{"formula": "LaScS3", "sg": "Pnma", "case": "at 600 K", "xc": "DFT-r2SCAN", "cubic anharmonicity of the forces at classical thermal amplitudes as a percentage of the harmonic term": 23, "100 × τ_4ph⁻¹/τ_total⁻¹ for heat-carrying modes": 13, "percentage contribution of tunneling to thermal conductivity": 30}
{"formula": "Cs₂ZrSe₃", "sg": "Cmcm, No. 63", "case": "300 K", "xc": "r²SCAN+rVV10", "cubic anharmonicity of the forces at classical thermal amplitudes as a percentage of the harmonic term": 21, "100 × τ_4ph⁻¹/τ_total⁻¹ for heat-carrying modes": 20, "percentage contribution of tunneling to thermal conductivity": 19}
{"formula": "monoclinic CeNbO₄", "case": "600 K", "xc": "r²SCAN+U", "cubic anharmonicity of the forces at classical thermal amplitudes as a percentage of the harmonic term": 21, "100 × τ_4ph⁻¹/τ_total⁻¹ for heat-carrying modes": 25, "percentage contribution of tunneling to thermal conductivity": 35}
{"formula": "Ba5In4Te4S7", "sg": "Imm2", "case": "at 600 K", "xc": "r²SCAN+rVV10", "cubic anharmonicity of the forces at classical thermal amplitudes as a percentage of the harmonic term": 29, "100 × τ_4ph⁻¹/τ_total⁻¹ for heat-carrying modes": 20, "percentage contribution of tunneling to thermal conductivity": 22}
{"formula": "Ba₂AgTeO₆", "sg": "I4/m, No. 87", "case": "300 K", "xc": "DFT-r2SCAN", "cubic anharmonicity of the forces at classical thermal amplitudes as a percentage of the harmonic term": 19, "100 × τ_4ph⁻¹/τ_total⁻¹ for heat-carrying modes": 14, "percentage contribution of tunneling to thermal conductivity": 11}
{"formula": "β-Ti₂Se", "case": "300 K", "xc": "DFT-r2SCAN", "cubic anharmonicity of the forces at classical thermal amplitudes as a percentage of the harmonic term": 15, "100 × τ_4ph⁻¹/τ_total⁻¹ for heat-carrying modes": 3, "percentage contribution of tunneling to thermal conductivity": 4}
{"formula": "PKU-5 (Al4B6O15)", "case": "at 600 K", "xc": "DFT-r2SCAN", "cubic anharmonicity of the forces at classical thermal amplitudes as a percentage of the harmonic term": 16, "100 × τ_4ph⁻¹/τ_total⁻¹ for heat-carrying modes": 11, "percentage contribution of tunneling to thermal conductivity": 14}
{"formula": "Ba₄As₂Se", "sg": "Fd3̄m, No. 227", "case": "300 K", "xc": "r²SCAN+rVV10", "cubic anharmonicity of the forces at classical thermal amplitudes as a percentage of the harmonic term": 22, "100 × τ_4ph⁻¹/τ_total⁻¹ for heat-carrying modes": 7, "percentage contribution of tunneling to thermal conductivity": 8}
{"formula": "FeHfSbO₆", "sg": "P4₂nm, No. 102", "case": "600 K", "xc": "r²SCAN+U", "cubic anharmonicity of the forces at classical thermal amplitudes as a percentage of the harmonic term": 19, "100 × τ_4ph⁻¹/τ_total⁻¹ for heat-carrying modes": 7, "percentage contribution of tunneling to thermal conductivity": 12}
{"formula": "palmierite-type Ba₃(PO₄)₂", "case": "300 K", "xc": "DFT-r2SCAN", "cubic anharmonicity of the forces at classical thermal amplitudes as a percentage of the harmonic term": 15, "100 × τ_4ph⁻¹/τ_total⁻¹ for heat-carrying modes": 16, "percentage contribution of tunneling to thermal conductivity": 11}
{"formula": "double perovskite Sr₂GdRuO₆", "case": "300 K", "xc": "DFT-r2SCAN", "cubic anharmonicity of the forces at classical thermal amplitudes as a percentage of the harmonic term": 15, "100 × τ_4ph⁻¹/τ_total⁻¹ for heat-carrying modes": 10, "percentage contribution of tunneling to thermal conductivity": 13}
{"formula": "SrLaMgRuO₆", "sg": "Pc, No. 7", "case": "300 K", "xc": "DFT-r2SCAN", "cubic anharmonicity of the forces at classical thermal amplitudes as a percentage of the harmonic term": 14, "100 × τ_4ph⁻¹/τ_total⁻¹ for heat-carrying modes": 7, "percentage contribution of tunneling to thermal conductivity": 12}